* NH2/NH-terminated amorphous Si3N4 (4.3 NH2/nm², 4.3 NH/nm²), reaction [C6H4N3]* + HfCp(NMe2)3 → NMe2* + [C6H4N3]Hf(C5H5)(NMe2)2 (HfCp(NMe2)3 = (cyclopentadienyl)tris(dimethylamido)hafnium) at a full inhibitor layer of benzotriazole (bound by benzotriazole + NH2* → C6H4N3* + NH3; 3.4 per nm²), less one molecule per cell,, 1.16 nm² cell: ωB97M-V//r2SCAN+rVV10 (remark: not checked against measurements; its edge-sharing tetrahedra may be unusually reactive; one patch of a glass that a learned potential made; the slab has a lower form) transition-state energy relative to the separated reactants 1.05 eV, activation barrier relative to the adsorbed state 2.26 eV, reaction energy from the separated reactants to the adsorbed products -2.06 eV, reaction energy including product desorption, relative to the separated reactants -0.81 eV
* monoclinic HfO2 (P21/c), interstitial H next to interstitial N, charge +1, spin 1/2, about C1 symmetry, nucleus: O with 1 N at 1.35 Å and 3 Hf at 2.17 to 2.33 Å, 1.35 Å from the atom with the most spin: r2SCAN on HSE06 geometries (remark: this charge is never the stable one; in a test radical the isotropic part was over 25% off the all-electron value) isotropic hyperfine interaction with the oxygen-17 nucleus -30.3 MHz, electron–nuclear dipolar coupling constant T for ¹⁷O (A∥ = A_iso + 2T) -31.7 MHz